Computed values

At the r2SCAN+rVV10 level, C4H12O3Si (P2_1/c) shows an electron DOS mass m_de of 1.2 mₑ, a CB effective density of states at 300 K of 3.3e+19 cm^-3, an energy separation to the next conduction band of 0.22 eV, a hole effective mass of 11 mₑ, a hole density-of-states effective mass of 14 mₑ and an effective DOS N_v (T = 300 K) of 1.3e+21 cm^-3.

At the DFT (r2SCAN) level, AlTi4S8 (F-43m) shows an average Bader volume of Al of 5.5 Å³, an average Bader volume of Ti of 9.3 Å³ and an average Bader volume of S of 25.9 Å³.

At the DFT (r2SCAN) level, AgPtO3 (R-3) shows a number of electrons in occupied 4d states per Ag atom of 9.7, an occupied Ag 4d band center relative to the Fermi level of -2.55 eV, a number of electrons in occupied 5d states per Pt atom of 7.5, an occupied Pt 5d band center relative to the Fermi level of -4.40 eV, a number of electrons in occupied 2p states per O atom of 4.9 and an occupied O 2p band center relative to the Fermi level of -4.08 eV.

At the DFT (r2SCAN) level, Ti3Mn2Ga6 (Pmmn) shows a number of electrons in occupied 3d states per Ti atom of 3.0, an occupied Ti 3d band center relative to the Fermi level of -1.64 eV, a number of electrons in occupied 3d states per Mn atom of 5.7, an occupied Mn 3d band center relative to the Fermi level of -2.63 eV, a number of electrons in occupied 4s states per Ga atom of 1.1 and an occupied Ga 4s band center relative to the Fermi level of -6.73 eV.

According to DFT (r2SCAN), CaPd12 (P6/mmm) has an unscreened Drude plasma energy of 4.13 eV, a lowest bulk plasmon energy of 7.73 eV, a negative of the ratio of the real to the imaginary part of the permittivity at 633 nm of 0.51, a solar absorptivity of the opaque material of 33 %, a luminous transmittance T_lum for a 10 nm thin film of 25 % and a width of the energy range where the principal components of Re ε differ in sign of 0.00 eV.

At the DFT (r2SCAN) level, Sr3La3Si4 (Amm2) shows a number of electrons in occupied 5d states per La atom of 2.3, an occupied La 5d band center relative to the Fermi level of -1.40 eV, a number of electrons in occupied 4f states per La atom of 0.1, an occupied La 4f band center relative to the Fermi level of -1.02 eV, a number of electrons in occupied 3p states per Si atom of 3.3 and an occupied Si 3p band center relative to the Fermi level of -1.71 eV.

According to r2SCAN+U, Mg2Ta2VO8 (C2/c) has a C46 of -3.1 GPa.

At the r2SCAN+rVV10 shifted to the HSE06 gap level, C3H10BaNO9P3 (P-1) shows a n_∞ of 1.63, a high-frequency dielectric constant of 2.65, a refractive index at 589 nm of 1.64, a Δn(λ → ∞) of 0.036, a birefringence Δn at 589 nm of 0.037 and an Abbe coefficient of 74.

According to DFT (r2SCAN), Pt5Ag3 (Amm2) has a Re ε_r at 633 nm wavelength of -13 and an imaginary part of the dielectric function at 633 nm of 19.

According to DFT (r2SCAN), Ca5LaPd6 (Cmmm) has a C44 of 23.4 GPa, a C55 of 22.1 GPa and a C66 of 28.0 GPa.

At the DFT (r2SCAN) level, TaPt9Al2 (P4/mmm) shows an average Bader volume of Ta of 11.4 Å³, an average Bader volume of Pt of 17.6 Å³ and an average Bader volume of Al of 5.5 Å³.

At the DFT (r2SCAN) level, BaAg2Zn2 (P-1) shows a minimum Zn–Zn interatomic distance of 2.54 Å, a NN Ag–Zn separation of 2.55 Å and a NN Ba–Zn separation of 3.44 Å.

According to hybrid DFT (HSE06), Tl3Ho3PaS8 (R-3m) (remark: 4f levels left out) has a calculated minimum vertical gap between the valence and conduction bands of 1.91 eV.

At the DFT (r2SCAN) level, Ti2InN (P6_3/mmc) shows an EFG tensor eigenvalue V_zz for Ti of 1.52 ×10²¹ V/m², a η_Q(Ti) of 0.00, an absolute value of eQV_zz/h at the titanium nucleus of 9.09 MHz, a highest zero-field quadrupole resonance frequency of the Ti nuclei of 1.95 MHz, an EFG tensor eigenvalue V_zz for In of -22.1 ×10²¹ V/m² and a η_Q(In) of 0.00.

At the DFT (r2SCAN) level, Hf4CuGa3 (Pmm2) shows a width of the energy range where the principal components of Re ε differ in sign of 0.00 eV and an avg. Im ε_inter for λ from 800 to 2500 nm of 31.

At the r2SCAN+rVV10 level, Pb2Se5 (P1) shows an electron DOS mass m_de of 1.2 mₑ, a CB effective density of states at 300 K of 3.1e+19 cm^-3, an energy separation to the next conduction band of 0.46 eV, a hole effective mass of 0.53 mₑ, a hole density-of-states effective mass of 0.65 mₑ and an effective DOS N_v (T = 300 K) of 1.3e+19 cm^-3.